B3LYP gives scheelite-type BaMoO4 [I41/a] (on the r2SCAN structure) a computed E$_{gap}$ of 5.91 eV. Measurements on it find an optical gap of 4.3 eV (scheelite, powder, solid-state synthesis at 900 C, crystallite size 154 nm, UV-Vis absorption).